* MoNi₁₂Zn₃ in P4/mmm, tetragonal: DFT (r2SCAN) shear modulus 91.5 GPa, Young's modulus 239 GPa, Poisson ratio 0.31, density 9.28 g/cm³, hydrostatic bulk modulus 207 GPa, universal anisotropy index 1.2
* TmTl in Pm-3m: DFT (r2SCAN) shear modulus 18.8 GPa, Young's modulus 51.2 GPa, Poisson ratio 0.36, density 12 g/cm³, hydrostatic bulk modulus 63.1 GPa, universal anisotropy index 3.0
* Hf3Mn2In in P4/mmm: DFT (r2SCAN) shear modulus 71.5 GPa, Young's modulus 184 GPa, Poisson ratio 0.28, density 11.9 g/cm³, hydrostatic bulk modulus 141 GPa, universal anisotropy index 0.23
* AlGe₂Y in I4/mmm, tetragonal: DFT (r2SCAN) shear modulus 45.4 GPa, Young's modulus 111 GPa, Poisson ratio 0.22, density 5.36 g/cm³, hydrostatic bulk modulus 64.6 GPa, universal anisotropy index 0.35
* Zr3Co8Cu in R3m: DFT (r2SCAN) shear modulus 38.2 GPa, Young's modulus 106 GPa, Poisson ratio 0.39, density 8.37 g/cm³, hydrostatic bulk modulus 163 GPa, universal anisotropy index 0.49
* Ge₅Ir₄ in P2₁/m, monoclinic: DFT (r2SCAN) shear modulus 78.6 GPa, Young's modulus 206 GPa, Poisson ratio 0.31, density 13.1 g/cm³, hydrostatic bulk modulus 182 GPa, universal anisotropy index 0.13
* Rh₁₂Ti₃V in P4/mmm, tetragonal: DFT (r2SCAN) shear modulus 148 GPa, Young's modulus 373 GPa, Poisson ratio 0.26, density 10.7 g/cm³, hydrostatic bulk modulus 259 GPa, universal anisotropy index 0.45
* LaNiPdZn in R3m, rhombohedral: DFT (r2SCAN) shear modulus 28.8 GPa, Young's modulus 77.7 GPa, Poisson ratio 0.35, density 7.95 g/cm³, hydrostatic bulk modulus 85.3 GPa, universal anisotropy index 0.18